Computed values

Al5Se8 (F-43m, cubic), (001) face, 10.4 Å film / DFT (LDA) / electron work function 5.67 eV
Ti4NbGa3 (I4/mmm, tetragonal), (100) face, 10.9 Å film / vdW-DF2 / electron work function 4.69 eV
Mg3Pt2PdGa3 (P-62m, hexagonal), (10-10) face, 12.0 Å film / HSEsol / electron work function 4.04 eV
SrCa3Rh (P-1, triclinic), (001) face, 21.1 Å film / SCAN+rVV10 / electron work function 2.71 eV